Computed values

| compound | space group | system | functional | remark | result |
|---|---|---|---|---|---|
| BeMg4Te5 | I-4, No. 82 | - | PET-MAD-S 1.6 (machine-learned potential) | - | atomic volume 31.2 Å³/atom |
| CrFe2Pt | I-4m2, No. 119 | - | PBEsol | doubtful | net magnetic moment μ 0.64 μB per atom |
| C5H8NO3PS | P21/c | at 3 GPa | TASK | - | directional harmonic mean hole mass ⟨1/mh*⟩⁻¹ 3.999 m₀ |
| CN2Zn | R-3m, No. 166 | - | r2SCAN+rVV10 | doubtful | me* 0.67 m₀ |